First-principles data

## V9Ir7 (space group I4/mmm)
DFT (PBE) results
net magnetization: 0.0 Bohr magnetons per atom

## Cu3InI6 (space group P31m)
r2SCAN+rVV10 results
crystal density: 5.60 g/cc
ΔE vs. competing phases: 33 meV per atom
cohesive energy E$_c$: 2.71 eV atom⁻¹

## titanium chromium boride TiCrB$_4$ (space group Pmma, No. 51)
r2SCAN meta-GGA results
crystal density: 4.85 g/cc
ΔE vs. competing phases: 9 meV per atom
cohesive energy E$_c$: 6.21 eV atom⁻¹
DOS at the Fermi level: 0.23 per eV per atom

## RbCuCd(CN)$_4$ (space group I$\bar{4}$m2, No. 119)
r2SCAN meta-GGA results
volume per atom: 23 Å³ per atom